Compound  Case  Theory  Remark  Result
Ga₂O₃ with an amorphous structure  O atom (bonded to 3 Ga at 1.84 to 2.10 Å), defect-free, quenched sample 2  LAK on r2SCAN geometries  such values missed their lab check; a learned potential made the glass  C_Q (e²qQ/h) of ¹⁷O 3.55 MHz
amorphous In-Ga-Zn-O (In:Ga:Zn = 1:3:2)  O atom (bonded to 1 In, 1 Ga and 1 Zn; 2.63 Å from the defect) at an O vacancy holding one H (charge +1; as H on metal; the missing O was bonded to 1 In, 1 Ga and 2 Zn; nearest metals Ga at 1.7 Å, Zn at 2.1 Å, Zn at 2.3 Å, In at 2.8 Å and Ga at 3.5 Å)  DFT-r2SCAN  not checked against measurements; a learned potential made the glass; without the cell's charged background, about 0.2 eV higher per unit of positive charge; with the core hole its sign may differ  initial-state contribution to the O 1s binding energy shift from the average over O atoms in the defect-free film 0.04 eV; initial-state O 1s core-level binding energy shift relative to the same atom in the defect-free structure 0.48 eV